crystal  symmetry  case  method  remark  result
ordered Ge1.5Si1.5N4  P-6  -  HSEsol  -  calculated smallest direct gap 4.443 eV
Ti3SiO8  P2/m  biaxially strained by -1.2% in the (001) plane  LAK  -  hole mass (harmonic mean over directions) 2.213 m_e
PTeAsSe2  -  isolated sheet, in-plane uniaxial ε = +6%, ⊥ shortest lattice translation  LAK  doubtful  electron affinity 4.52 eV
SnSiGe2  I-42d  -1% uniaxial strain along [001]  B3PW91  -  calculated smallest direct gap 1.100 eV